Computed values

Compound & Space group & Method & Calculated VBM–CBM gap [eV] \\
\hline
Ag7 Sn1 & Fm-3m & r2SCAN+SOC & 0.0 \\